compound	symmetry	case	method	remark	result
Ni<sub>2</sub>SeTe	-	2D slab, +2.4% uniaxial strain along the shortest lattice vector	rSCAN	doubtful	work function 5.08 eV
CoPtPdMn	Pmmm	-0.8% uniaxial strain along [010]	MACE-MPA-0 (machine-learned potential)	-	volume 14.1 Å³/atom
iron nickel phosphide (Fe<sub>3</sub>NiP)	Pm-3m	-	DFT (LDA)	doubtful	volume 12.8 Å³/atom
Al<sub>2</sub>Ti<sub>5</sub>C<sub>3</sub> MAX phase	-	-3% biaxial strain parallel to (0001)	revTPSS	-	volume 12.5 Å³/atom